PW6B95-D3(BJ)//ωB97X-D3(BJ) gives the gas-phase protolysis Rh(acac)(cod) + HCl → Rh(cod)Cl + Hacac (Hacac: acetylacetone (enol), acac: acetylacetonate, cod: 1,5-cyclooctadiene) (remark: the same calculation in ωB97M-V missed its lab check on transition metals' reaction enthalpies) a molar reaction enthalpy ΔrH at T = 298 K of 43.3 kJ mol⁻¹. r2SCAN-D4//PBE0-D3(BJ) predicts that the gas-phase reaction MnCp2 + H2O → MnCp(OH) + CpH (remark: not checked against measurements; a ground state's spin is unsure) has a ΔH(298 K) of reaction of 30.0 kJ mol⁻¹. ωB97M-V//ωB97X-D3(BJ) gives the gas-phase addition reaction of WOCl₄ with HI giving W(OH)Cl₄I (remark: not checked against measurements) a molar reaction enthalpy ΔrH at T = 298 K of 52.8 kJ mol⁻¹, a free enthalpy of reaction ΔrG at 100 °C and 1 bar of 103.5 kJ mol⁻¹, a free enthalpy of reaction ΔrG at 200 °C and 1 bar of 117.5 kJ mol⁻¹, a free enthalpy of reaction ΔrG at 300 °C and 1 bar of 131.4 kJ mol⁻¹ and a free enthalpy of reaction ΔrG at 400 °C and 1 bar of 145.2 kJ mol⁻¹. optB88-vdW//PBE0-D3(BJ) gives the gas-phase reaction PtCl2(CO)2 → PtCl2(CO) + CO (remark: not checked against measurements) an enthalpy change for the reaction at 298 K of 171.6 kJ mol⁻¹. r2SCAN-D4//PBE0-D3(BJ) predicts that the gas-phase reaction Nb(O)Et3 → Nb(O)HEt2 + C2H4 (remark: not checked against measurements) has a ΔH(298 K) of reaction of 120.5 kJ mol⁻¹. ωB97M-V//ωB97X-D3(BJ) predicts that the metathesis reaction TaCl₅ + Al(CH₃)₃ → Ta(CH₃)Cl₄ + Al(CH₃)₂Cl in the gas phase (remark: not checked against measurements) has a molar reaction enthalpy ΔrH at T = 298 K of -47.1 kJ mol⁻¹, a free enthalpy of reaction ΔrG at 100 °C and 1 bar of -53.6 kJ mol⁻¹, a free enthalpy of reaction ΔrG at 200 °C and 1 bar of -55.5 kJ mol⁻¹, a free enthalpy of reaction ΔrG at 300 °C and 1 bar of -57.5 kJ mol⁻¹ and a free enthalpy of reaction ΔrG at 400 °C and 1 bar of -59.4 kJ mol⁻¹. ωB97M-V//ωB97X-D3(BJ) gives the gas-phase protolysis RhCp(CO)2 + HCOOH → Rh(HCOO)(CO)2 + CpH (remark: this method missed its lab check on transition metals' reaction enthalpies) a molar reaction enthalpy ΔrH at T = 298 K of 64.5 kJ mol⁻¹, a free enthalpy of reaction ΔrG at 100 °C and 1 bar of 66.9 kJ mol⁻¹, a free enthalpy of reaction ΔrG at 200 °C and 1 bar of 67.3 kJ mol⁻¹, a free enthalpy of reaction ΔrG at 300 °C and 1 bar of 67.7 kJ mol⁻¹ and a free enthalpy of reaction ΔrG at 400 °C and 1 bar of 68.1 kJ mol⁻¹. optB88-vdW//PBE0-D3(BJ) gives the gas-phase reaction Al(dmap)(CH3)2 → Al(CH3N(CH2)CH2CH(CH3)O)(CH3) + CH4 (dmap: 1-dimethylamino-2-propoxide) (remark: not checked against measurements) an enthalpy change for the reaction at 298 K of 94.9 kJ mol⁻¹. ωB97M-V//ωB97X-D3(BJ) predicts that the gas-phase reaction MoCl5 + Si(O)(OSiH3)2 → Mo(OSiCl(OSiH3)2)Cl4 (second reactant: a molecular model of a silanone, which is an Si=O; surface modeled: silica) (remark: not checked against measurements) has a molar reaction enthalpy ΔrH at T = 298 K of -329.4 kJ mol⁻¹, a free enthalpy of reaction ΔrG at 100 °C and 1 bar of -254.8 kJ mol⁻¹, a free enthalpy of reaction ΔrG at 200 °C and 1 bar of -234.6 kJ mol⁻¹, a free enthalpy of reaction ΔrG at 300 °C and 1 bar of -214.6 kJ mol⁻¹ and a free enthalpy of reaction ΔrG at 400 °C and 1 bar of -194.8 kJ mol⁻¹. ωB97M-V//ωB97X-D3(BJ) gives the gas-phase protolysis TiBr4 + HCl → TiBr3Cl + HBr (remark: this method missed its lab check on transition metals' reaction enthalpies) a molar reaction enthalpy ΔrH at T = 298 K of -1.2 kJ mol⁻¹, a free enthalpy of reaction ΔrG at 100 °C and 1 bar of -7.1 kJ mol⁻¹, a free enthalpy of reaction ΔrG at 200 °C and 1 bar of -8.9 kJ mol⁻¹, a free enthalpy of reaction ΔrG at 300 °C and 1 bar of -10.8 kJ mol⁻¹ and a free enthalpy of reaction ΔrG at 400 °C and 1 bar of -12.7 kJ mol⁻¹. PBE0-D3(BJ)//ωB97X-D3(BJ) (ωB97X-V for some structures) gives the gas-phase oxidative addition MoCp(CO)(NO) + NH3 → MoH(NH2)Cp(CO)(NO) (remark: the same calculation in ωB97M-V missed its lab check on transition metals' reaction enthalpies) a molar reaction enthalpy ΔrH at T = 298 K of -47.3 kJ mol⁻¹. r2SCAN-D4//PBE0-D3(BJ) predicts that the gas-phase reaction AlH2(NCO) → AlH + HNCO (remark: not checked against measurements) has a ΔH(298 K) of reaction of 279.4 kJ mol⁻¹.